First-principles data

At the r2SCAN-D4//ωB97X-D3(BJ) level, the gas-phase dissociative ionization e⁻ + LaCl2(NHtBu) → LaCl(NHtBu)⁺ + Cl + 2 e⁻ (remark: not checked against measurements) shows a thermochemical threshold energy at 0 K of 10.37 eV.
According to binary-encounter-Bethe (BEB) theory on G0W0 levels//ωB97X-D3(BJ), gaseous FeF2(CO)2 (name: dicarbonyldifluoroiron) (remark: not checked against measurements) has an electron-impact ionization rate coefficient (Maxwellian electrons, kT = 2 eV) of 1.1e-16 m³/s, an electron-impact ionization rate coefficient (Maxwellian electrons, kT = 3 eV) of 1.1e-15 m³/s, an electron-impact ionization rate coefficient (Maxwellian electrons, kT = 5 eV) of 8.9e-15 m³/s and an electron-impact ionization rate coefficient (Maxwellian electrons, kT = 10 eV) of 5.8e-14 m³/s.
According to r2SCAN, Co on Ga's site in beta-Ga2O3 (C2/m) (on the Ga site with 6 O neighbours at a mean 2.00 Å, net spin 1 μB at charge +1 and 0 μB at charge 0) (remark: the spin is unsure; a lower electronic state was found; the host also self-traps holes; from an extrapolated curve; such barriers missed their lab check, and real ones can be far lower) has a classical capture barrier from the configuration-coordinate curves (hole capture at charge 0) of 0.00 eV.
According to harmonic transition-state theory on RPBE//rev-vdW-DF2, the reaction CH3CHCH2N(CH3)CH3* → CH3N(CH3)CH2CHCH2* + H* on Al/Cu-terminated θ-CuAl2(101) has a log10 of the forward rate constant in s⁻¹ (200 °C) of -0.8, a log10 of the forward rate constant in s⁻¹ (300 °C) of 1.6, a log10 of the forward rate constant in s⁻¹ (400 °C) of 3.3 and a log10 of the backward rate constant in s⁻¹ (300 °C, per site at unit coverages) of 3.5.
At the RPBE ΔSCF on r2SCAN+rVV10 geometries level, a C atom (bonded to O and Co; one of 2 alike) of intact adsorbed dicobalt hexacarbonyl tert-butylacetylene on adsorbate-free Cu (111) facet (0.67 nm⁻² coverage) (remark: its lab check passed, but had no case like this; partly dissociated, with a bond stretched by over 18%) shows a core-level C 1s binding energy (from the Fermi level, calibrated to one measured line) of 285.95 eV.
At the ωB97X-D3(BJ) level, the protolytic cleavage of a ligand from NbBr₅ by CH₃CH(CH₃)OH yielding Nb(CH₃CH(CH₃)O)Br₄ and HBr in the gas phase shows an activation entropy at 298 K and 1 bar (from separated reactants, singlet path) of -182.8 J/(mol K) and a zero-point contribution to the activation enthalpy (from separated reactants, singlet path) of -11.0 kJ/mol.
According to HSE06, the complex formed by a fluorine interstitial and a fluorine interstitial in Ge-I (at the measured lattice, charge 0, C2h symmetry, local vibrational mode: the 2nd highest of 4, shared by the defect's F and F) (remark: the cell may be too small) has a harmonic wavenumber (64-site cell, one k-point) of 391 cm-1.
At the rev-vdW-DF2 level, the reaction Ti(CH2)(CH3)Cp2* → Ti(CH3)Cp2* + CH2* on N/Ti-terminated TiN(100) (remark: this method missed its lab check; the barrier may be too low, as DFT didn't follow the whole path) shows an activation barrier from the adsorbed reactant of 1.31 eV.
At the DD-r2SCAN level, Al on Si's site next to interstitial Ni in diamond cubic Si (Fd-3m) (net spin 1 μB at charge 0 and 0 μB at charge -1) (remark: other motions may carry the capture; such barriers missed their lab check, and real ones can be far lower) shows a Marcus capture barrier (electron capture at charge 0) of 0.40 eV.
According to HSE06, near-interface V_Ge in a SiO₂/Si₀.₅Ge₀.₅(001) stack (Si₀.₅Ge₀.₅ strained to the Si lattice) (3.3 angstroms inside the Si₀.₅Ge₀.₅ from interface 2, at a site with 2 Ge and 2 Si bonds) (remark: one site in one model; a nearby site is lower; a lower state of another sort isn't counted; includes a wider rearrangement of the stack; its rebonding leaves an atom further out short of a bond; not converged with the cell's size; this method missed its lab check) has an effective correlation energy U (charge -1) of 1.12 eV.
According to LAK with a full core hole on r2SCAN geometries, an O atom (neighbours Ga at 1.80 Å (which has 5 O), Zn at 2.00 Å (5 O), In at 2.12 Å (5 O); 3.04 Å from the defect) at an O vacancy (charge +2; the missing O was bonded to 2 Ga and 1 Zn; nearest metals Ga at 1.9 Å, Zn at 2.1 Å, Ga at 2.6 Å, Ga at 3.2 Å and Zn at 3.3 Å) in amorphous In-Ga-Zn oxide (In:Ga:Zn = 1:3:2) (remark: such values missed their lab check; a learned potential made the glass) has a shift of the onset of the O K-edge absorption (relative to the same atom without the defect) of -1.03 eV and a shift of the centroid of the O K-edge absorption (relative to the same atom without the defect) of 0.03 eV.
At the PBEsol on rescaled r2SCAN geometries level, cleavage fracture on (10-10) planes in InN (P6₃mc, hexagonal) (wurtzite, cleaved across the 2.05 Å interlayer spacing, mixed In/N termination on both faces) (remark: not checked against measurements) shows a relaxed work of separation (both faces together, in the 1×1 cell) of 2.73 J/m², a rigid work of separation (both faces together, unrelaxed) of 3.26 J/m² and a peak traction (in rigid separation, estimated at r2SCAN's peak opening) of 24.4 GPa.